DFT results

methylated amorphous SiO2 (a model of SiOCH), with 2.8 Si-CH3 and 1.4 OH per nm², tricarbonyl(trimethylenemethane)ruthenium adsorbed on a full inhibitor layer of methanesulfonic acid (bound by MeSO3H + OH* → CH3SO3* + H2O; 0.7 per nm²), 1.45 nm² cell | HSE06-D3(BJ)//r2SCAN+rVV10 (remark: not checked against measurements; one patch of a glass that a learned potential made; the slab may have a lower form) | adsorption energy of the intact molecule, negative when bound: -0.57 eV